Simulation summary

DFT-r2SCAN gives Ni24Ir5 in I-43m a D_calc of 12.02 g/cm^3, a decomposition energy ΔE_d (compound minus competing phases) of 77 meV/atom, a crystal binding energy relative to isolated atoms of 5.01 eV/atom and a total density of states (TDOS) at E_F of 0.90 per eV per atom. DFT-r2SCAN gives β-MoB a D_calc of 8.60 g/cm^3, a crystal binding energy relative to isolated atoms of 6.41 eV/atom and a total density of states (TDOS) at E_F of 0.427 per eV per atom. As measured, MoB (Cmcm) has a density of 8.4 g/cm³ (β). DFT-r2SCAN gives CeGeAsO6 in P312 a D_calc of 5.84 g/cm^3, a decomposition energy ΔE_d (compound minus competing phases) of 35 meV/atom and a crystal binding energy relative to isolated atoms of 5.36 eV/atom. r2SCAN+rVV10 predicts that Cu6Ga6Te5Se7 in P1 has a D_calc of 5.81 g/cm^3, a decomposition energy ΔE_d (compound minus competing phases) of 15 meV/atom and a crystal binding energy relative to isolated atoms of 3.53 eV/atom. DFT-r2SCAN predicts that ordered W0.5Mo0.5Si2 in P4/mmm has a D_calc of 8.11 g/cm^3, a decomposition energy ΔE_d (compound minus competing phases) of 0 meV/atom, a crystal binding energy relative to isolated atoms of 5.77 eV/atom and a total density of states (TDOS) at E_F of 0.07 per eV per atom. r2SCAN+D4 predicts that RhMoTe4 in Pmn2_1 has a D_calc of 7.56 g/cm^3, a decomposition energy ΔE_d (compound minus competing phases) of 82 meV/atom and a total density of states (TDOS) at E_F of 0.19 per eV per atom. r2SCAN+rVV10 predicts that RbCu2Br3 in Pnma has a D_calc of 4.65 g/cm^3, a decomposition energy ΔE_d (compound minus competing phases) of 4 meV/atom and a crystal binding energy relative to isolated atoms of 3.15 eV/atom. DFT-r2SCAN gives SrCa2B12O21 in Pm a D_calc of 3.57 g/cm^3, a decomposition energy ΔE_d (compound minus competing phases) of 5 meV/atom and a crystal binding energy relative to isolated atoms of 6.69 eV/atom. r2SCAN+U gives LuBi3O6 in Cm a D_calc of 9.12 g/cm^3 and a decomposition energy ΔE_d (compound minus competing phases) of 49 meV/atom. r2SCAN+U+rVV10 gives Ba2VI6 in P2_1/c a D_calc of 5.10 g/cm^3 and a decomposition energy ΔE_d (compound minus competing phases) of 7 meV/atom. r2SCAN+rVV10 gives Ag in Immm a D_calc of 9.89 g/cm^3, a decomposition energy ΔE_d (compound minus competing phases) of 64 meV/atom, a crystal binding energy relative to isolated atoms of 3.11 eV/atom and a total density of states (TDOS) at E_F of 0.25 per eV per atom. Experimentally, Ag (Fm-3m) has a cohesive energy of 3 eV per atom (sublimation energy). Experimentally, Ag (cubic close-packed, Fm-3m) has a density of 10.5 g/cm³. DFT-r2SCAN gives Zn4In2O7 in P63/mmc a D_calc of 6.11 g/cm^3, a decomposition energy ΔE_d (compound minus competing phases) of 79 meV/atom and a crystal binding energy relative to isolated atoms of 3.99 eV/atom. DFT-r2SCAN predicts that NaZnInSeS2 in R3m has a D_calc of 4.46 g/cm^3, a decomposition energy ΔE_d (compound minus competing phases) of 36 meV/atom and a crystal binding energy relative to isolated atoms of 3.22 eV/atom. DFT-r2SCAN gives Hf3Pt3In2Sb in Imm2 a D_calc of 12.67 g/cm^3, a decomposition energy ΔE_d (compound minus competing phases) of 12 meV/atom, a crystal binding energy relative to isolated atoms of 5.80 eV/atom and a total density of states (TDOS) at E_F of 0.66 per eV per atom. r2SCAN+rVV10 predicts that Cd2Al6Te11 in P2_1 has a D_calc of 4.85 g/cm^3, a decomposition energy ΔE_d (compound minus competing phases) of 26 meV/atom and a crystal binding energy relative to isolated atoms of 3.29 eV/atom. DFT-r2SCAN gives NiZr2N3 in P2_1/m a D_calc of 6.01 g/cm^3, a decomposition energy ΔE_d (compound minus competing phases) of 77 meV/atom and a crystal binding energy relative to isolated atoms of 6.40 eV/atom. DFT-r2SCAN predicts that Ir15O2 in P-3 has a D_calc of 19.46 g/cm^3, a decomposition energy ΔE_d (compound minus competing phases) of 292 meV/atom, a crystal binding energy relative to isolated atoms of 6.50 eV/atom and a total density of states (TDOS) at E_F of 0.72 per eV per atom. DFT-r2SCAN predicts that AlTcSi23O47 in P1 has a D_calc of 2.73 g/cm^3 and a crystal binding energy relative to isolated atoms of 6.38 eV/atom. rev-vdW-DF2 predicts that Zr2TeI2 in R3m has a D_calc of 6.69 g/cm^3, a decomposition energy ΔE_d (compound minus competing phases) of 8 meV/atom and a total density of states (TDOS) at E_F of 0.13 per eV per atom. r2SCAN+rVV10 predicts that Hf6C5Sb2 in R-3m has a D_calc of 11.18 g/cm^3, a decomposition energy ΔE_d (compound minus competing phases) of 5 meV/atom, a crystal binding energy relative to isolated atoms of 7.45 eV/atom and a total density of states (TDOS) at E_F of 0.17 per eV per atom. vdW-DF-cx predicts that Nb3Se7 in P6_3/m has a D_calc of 6.46 g/cm^3, a decomposition energy ΔE_d (compound minus competing phases) of 110 meV/atom and a total density of states (TDOS) at E_F of 0.58 per eV per atom. DFT-r2SCAN gives Ca7SnNb8F48 in Cm a D_calc of 2.83 g/cm^3, a decomposition energy ΔE_d (compound minus competing phases) of 53 meV/atom and a crystal binding energy relative to isolated atoms of 5.26 eV/atom. DFT-r2SCAN predicts that SrLaAlGeO6 in R3 has a D_calc of 6.40 g/cm^3, a decomposition energy ΔE_d (compound minus competing phases) of 30 meV/atom and a crystal binding energy relative to isolated atoms of 6.07 eV/atom. DFT-r2SCAN predicts that HfZr2Ru2Pd2 in I4/mmm has a D_calc of 10.75 g/cm^3, a decomposition energy ΔE_d (compound minus competing phases) of 34 meV/atom, a crystal binding energy relative to isolated atoms of 6.26 eV/atom and a total density of states (TDOS) at E_F of 0.41 per eV per atom.